| Compound | System | Functional | Remark | Result |
|---|---|---|---|---|
| non-crystalline AlF₃ | reaction Al(CH3)* + 2 F* → Al vacancy + AlF2(CH3)(g) at a top Al atom (originally bonded to 5 F), 1.39 nm² cell | ωB97M-V//r2SCAN+rVV10 | not checked against measurements; one site of one small amorphous model | desorption energy of the volatile etch product 4.03 eV |
| amorphous Si2N2O with 1.7 NH2, 3.4 OH and 3.4 NH per nm² | reaction aniline → NHPh* + H* (by N-H scission, opening one of the surface's Si-N bonds), 1.18 nm² cell | r2SCAN+rVV10 | one patch of a glass that a learned potential made; the slab has a lower form | qB(reacting Si, TS) from Bader charge analysis 3.15 e; qB(reacting H, TS) from Bader charge analysis 0.51 e |